Calculated properties

Formula	Space group	Theory	N(E) within ~0.2 eV of EF [states/eV per atom]
Ti3Ni2Au3 intermetallic	P-62m, no. 189	LDA	0.853